Simulation summary

Within hybrid DFT (HSE06), the (110) facet of Y₄AgZn (P4/mmm) (10.0 Å thick) is found to have a work function of 3.00 eV.
Zr3TiSb2As2 (P3m1) was studied in AM05, where its density of states within about 0.4 eV of the Fermi level equals 0.381 states/eV per atom.
Within HSEsol, the (0001) facet of Fe₂Ga₃ (P-3m1) (4.9 Å thick) is found to have a work function of 4.63 eV.
Within WC, an As-for-Se substitution in Sr₂Fe₃O₃Se₂ (Pbam) (on 1 of 8 sublattice sites) is found to have a density of states within about 0.4 eV of the Fermi level of 0.550 states/eV per atom, a spin polarisation near the Fermi level of -56.60 %, a net spin moment of the cell of 46.24 μB and a largest spin moment on one atom of 3.498 μB.